Calculated properties

Zr3GaP (Cmcm)
functional: r²SCAN
heat of formation: -0.9 eV per atom

La2FeAgN (P4/mmm)
functional: r²SCAN
colour parameter L*: 75
a* (CIELAB colour): -4
b*: 4
CIELAB chroma: 5

monoclinic Mg₄Pd₂Sn₅ (P2/m, no. 10)
functional: r²SCAN
Pd 4d partial density of states at the Fermi level per eV per Pd atom: 0.13
Sn 5s partial density of states at the Fermi level per eV per Sn atom: 0.093
Sn 5p partial density of states at the Fermi level per eV per Sn atom: 0.47

monoclinic BaCoNpO₅ (C2/c, no. 15)
functional: r2SCAN+U
electron density-of-states effective mass: 1.8 m_0
CB effective density of states at room temperature: 6.1e+19 per cm³
energy difference from the first conduction band to the next with the same spin: 0.11 eV
separation between the spin-up and spin-down conduction band minima: 0.31 eV
mh: 2.4 m_0
density of states effective mass of holes: 1.4 m_0

CsZnAcF6 (Imma)
functional: r²SCAN
distance to the convex hull: 87 meV per atom
atomization energy per atom: 4.72 eV per atom
mass density: 5.43 g/cm³
ΔEf with SOC: -3.497 eV per atom

monoclinic Cu₂Au₆Ge (C2/m, no. 12)
functional: r²SCAN
principal EFG component Vzz at the Cu site: 1.40 ×10²¹ V/m²
Cu quadrupolar asymmetry parameter ηQ: 0.15
Cu NQCC (absolute value): 7.43 MHz
highest zero-field quadrupole resonance frequency of the Cu nuclei: 3.73 MHz
principal EFG component Vzz at the Ge site: 2.93 ×10²¹ V/m²
Ge quadrupolar asymmetry parameter ηQ: 0.75

Y3Ni7Si4 (C2/m)
functional: r²SCAN
average atomic basin volume of yttrium from Bader analysis: 13.7 Å^3
average atomic basin volume of nickel from Bader analysis: 14.3 Å^3
average atomic basin volume of silicon from Bader analysis: 15.6 Å^3

GeNb2Te4 (P21/c)
functional: r2SCAN+rVV10
Ge–Nb nearest-neighbor distance: 2.79 Å
Ge–Te nearest-neighbor distance: 2.79 Å

tetragonal RhAuAl₂ (P4/mmm, no. 123)
functional: r²SCAN
density of states at the Fermi energy including spin-orbit interaction: 0.35 per eV per atom

trigonal KNaSnF₆ (P312, no. 149)
functional: r2SCAN with spin–orbit coupling
spin splitting of the valence band: 2 meV
spin-orbit-induced spin splitting in the conduction band: 0.00 meV

monoclinic Fe(SeO₃)F (P2₁/c, no. 14)
functional: r2SCAN+U
effective mass of holes at 23° to the a-axis: 8.6 m_0
mh at 23° to the (001) plane normal: 12 m_0
effective hole mass parallel to b: 14 m_0

monoclinic C₁₈H₂₀O₈P₂Pb (C2, no. 5)
functional: r2SCAN+rVV10 shifted to the HSE06 gap
long-wavelength limit of the optical refractive index n∞: 1.75
optical permittivity ε_opt: 3.07
index of refraction at 589 nm: 1.79
Δn(λ → ∞): 0.114
birefringence at 589 nm: 0.129
reciprocal dispersive power: 30

monoclinic In₈GaBi₂ (C2/m, no. 12)
functional: r²SCAN
Bi NQCC (absolute value): 148 MHz
highest zero-field quadrupole resonance frequency of the Bi nuclei: 22.8 MHz

trigonal VFeGaC (P3̄m1, no. 164)
functional: r²SCAN
magnetic moment: 0.0 μ_B/atom

tetragonal Cs₃TlF₆ (I4/mmm, no. 139)
functional: r²SCAN
average net Bader charge per Cs atom: 0.92 e
average net Bader charge per Tl atom: 1.90 e
average net Bader charge per F atom: -0.78 e

cubic BaRu₄Sb₁₂ (Im3̄, no. 204)
functional: r²SCAN
density of states at the Fermi energy including spin-orbit interaction: 0.43 per eV per atom